First-principles data

| Formula | Symmetry | Case | Functional | Remark | Result | measured |
|---|---|---|---|---|---|---|
| Fe2 Pd1 Ti3 | P4/mmm | - | DFT (r2SCAN) | - | density of states within about 0.2 eV of the Fermi level 0.560 states/eV per atom | - |
| Fe1 Ge2 Mn1 | P4/mmm | in the MnFeSi2 lattice | DFT (r2SCAN) | - | density of states within about 0.2 eV of the Fermi level 0.519 states/eV per atom; mean Fermi velocity 3.933 10⁵ m/s; spin polarisation near the Fermi level -59.30 %; shear modulus (Hill average) 108.0 GPa; Young's modulus (Hill average) 292.8 GPa; elastic constant C11 454.9 GPa | - |
| Li1 O6 Os1 Sb2 | R3 | in the LiOsBi2O6 lattice | DFT (r2SCAN) | - | density of states within about 0.2 eV of the Fermi level 0.520 states/eV per atom | - |
| C3 S2 | Cmce | under +4.5% shear between [100] and [010] | r2SCAN+D3(BJ) | - | energy relative to the unstrained cell 0.400 meV/atom; shear stress 0.137 GPa | - |
| Al1 In2 P3 | Imm2 | - | AM05 | without LO-TO splitting | highest zone-center phonon 423 cm-1 | - |
| La2 Ni1 Pd1 Pt8 | P6/mmm | biaxially strained by -1% in the (10-10) plane | HSEsol | - | calculated band gap 0.00 eV | - |
| Cd2 Se2 Te1 Zn1 | P3m1 | - | Stillinger-Weber (force field) | - | lowest optical phonon at the zone centre (negative if imaginary) 57.01 cm⁻¹ | - |
| As1 Ga1 In3 Sb3 | R3m | biaxially strained by -1.6% in the (10-10) plane | PET-OMat-S (machine-learned potential) | - | volume 32.5 Å³/atom | - |
| Cl1 Li1 | Pm-3m | - | DFT-PBEsol | - | calculated band gap 4.44 eV | Cl1 Li1 (rock-salt, Fm-3m): band gap = 9.5 eV (approximate) |
| Ca1 N1 O2 V1 | I4/mcm | - | PET-OMat-S (machine-learned potential) | - | bulk modulus 178 GPa | - |
| Mg1 Pt5 Sn1 | P4/mmm | - | DFT-PBEsol | without LO-TO splitting | highest zone-center phonon 285 cm-1 | - |
| Ag1 In1 S1 Te1 | R3m | - | PET-OMat-S (machine-learned potential) | - | formation energy -0.25 eV/atom | - |
| Lu2ScNbO7 | Cm | - | DFT (r2SCAN) | doubtful: two programs disagree under PBEsol | electron effective mass 3.19 m_e | - |
| Ca2 P3 Pt7 Sc1 | I-4m2 | - | HSEsol | - | calculated band gap 0.00 eV | - |
| Mg1 Pb1 Se4 Sn2 | Cmmm | - | MACE-MPA-0 (machine-learned potential) | - | formation energy -0.64 eV/atom | - |
| C1 W2 | P-31m | biaxially strained by -1% in the (11-20) plane | DFT (r2SCAN) | - | reflectance at 589 nm 51.25 %; refractive index at 589 nm 3.376; extinction coefficient at 589 nm 2.924; refractive index at 193 nm 2.195; extinction coefficient at 193 nm 2.241 | - |
| Al2 O5 Ti1 | Pnnm | - | MGGAC | - | calculated smallest direct gap 4.553 eV | - |
| As1 P1 Ru2 Y1 | I4mm | - | PET-OMat-S (machine-learned potential) | - | bulk modulus 140 GPa | - |
| NaSrHfNbO6 | F-43m | - | DFT (r2SCAN) | - | electron effective mass 0.52 m_e | - |
| Hg4 Mg4 S7 Se1 | P3m1 | - | hybrid DFT (HSE06) | - | density 5.037 g/cm³; mean distance to the nearest neighbour 2.500 Å; lattice constant a 4.130 Å; lattice constant c 26.85 Å; mean distance from the Hg site to its 4 nearest neighbours 2.556 Å | - |
| MnFe3 | P4/mmm | - | DFT (LDA) | doubtful: it includes the strain energy of another functional's geometry | energy relative to the Fm-3m order -13.13 meV/atom | - |
| O6 Sn1 V2 | C2/c | - | DFT (r2SCAN) | - | density 5.159 g/cm³; mean distance to the nearest neighbour 1.774 Å; lattice constant a 16.24 Å; lattice constant b 4.621 Å; lattice constant c 5.441 Å; β of the conventional cell 93.05 ° | - |
| Y5La3Sb8 | R-3m | - | MACE-MPA-0 (machine-learned potential) | without LO-TO splitting | highest zone-center phonon 164 cm-1 | - |
| Cd1 F4 Sr1 | I41/a | - | optB88-vdW | doubtful: it includes the strain energy of another functional's geometry | formation energy -3.39 eV/atom | - |